DFT results

[DFT (r2SCAN)] WSeTe, two-dimensional structure, -2.4% in-plane biaxial strain: E_strained − E_unstrained = 16.64 meV/atom, average in-plane stress (tensile positive) = -3.454 N/m
[Stillinger-Weber (force field)] Cd5HgS6 (space group Cm), +1% biaxial strain in the (001) plane: E_strained − E_unstrained = 2.053 meV/atom, average in-plane stress (tensile positive) = 1.306 GPa
[r2SCAN+D3(BJ)] HfSnSe2Te2 (space group Pm), +2.4% biaxial strain in the (100) plane, other dimensions held: E_strained − E_unstrained = 11.32 meV/atom, average in-plane stress (tensile positive) = 2.428 GPa
[GFN1-xTB (tight binding)] ordered AlP0.5As0.5 (space group R3m), +1% [0001] uniaxial strain: E_strained − E_unstrained = 0.740 meV/atom, axial stress under uniaxial loading (tensile positive) = 1.096 GPa
[SevenNet-0 (machine-learned potential)] spinel LiZnNbO4, +1% biaxial strain in (100), no Poisson relaxation: E_strained − E_unstrained = 1.731 meV/atom, average in-plane stress (tensile positive) = 2.339 GPa
[DFT-PBEsol] Ba3Si4 (space group P42/mnm), -0.75% biaxial strain in the (110) plane: E_strained − E_unstrained = 0.781 meV/atom, average in-plane stress (tensile positive) = -0.520 GPa
[DFT (LDA)] ordered Hg0.5Zn0.5S0.5Se0.5 (space group P3m1), +1.6% (0001) biaxial strain: E_strained − E_unstrained = 3.805 meV/atom, average in-plane stress (tensile positive) = 1.637 GPa
[PET-OMat-S (machine-learned potential)] Ga4N3P (space group P3m1), -3% (10-10) biaxial strain: E_strained − E_unstrained = 20.91 meV/atom, average in-plane stress (tensile positive) = -8.461 GPa
[DFT-PBE] HT-clinoenstatite MgSiO3, +0.75% (001) biaxial strain: E_strained − E_unstrained = 0.667 meV/atom, average in-plane stress (tensile positive) = 1.319 GPa
[rigid-ion Morse (force field)] aluminum oxide Al2O3 (space group R3m), +1.5% (0001) biaxial strain: E_strained − E_unstrained = 6.358 meV/atom, average in-plane stress (tensile positive) = 7.516 GPa
[PET-OMat-S (machine-learned potential)] Nb3W3Zn4 (space group Amm2), -2.4% biaxial strain in the (010) plane: E_strained − E_unstrained = 19.89 meV/atom, average in-plane stress (tensile positive) = -8.623 GPa
[DFT-PBE] GeSiN2O (space group P2_1), +2% (100) biaxial strain: E_strained − E_unstrained = 7.230 meV/atom, average in-plane stress (tensile positive) = 4.519 GPa
[DFT-PBE] ordered Sn0.5Ge0.5 (space group Imm2), +1% (010) biaxial strain: E_strained − E_unstrained = 1.507 meV/atom, average in-plane stress (tensile positive) = 0.772 GPa
[PET-OMAD-S (machine-learned potential)] In4Al2P5Sb (space group Pm), -4.5% [001] uniaxial strain: E_strained − E_unstrained = 15.75 meV/atom, axial stress under uniaxial loading (tensile positive) = -4.433 GPa
[PET-OMAD-S+D3(BJ) (machine-learned potential)] periclase (MgO), +2.4% (001) biaxial strain: E_strained − E_unstrained = 10.95 meV/atom, average in-plane stress (tensile positive) = 7.577 GPa
[DFT-PBE] rock-salt GaN (space group Fm-3m), -4.5% biaxial strain in the (001) plane: E_strained − E_unstrained = 48.39 meV/atom, average in-plane stress (tensile positive) = -19.41 GPa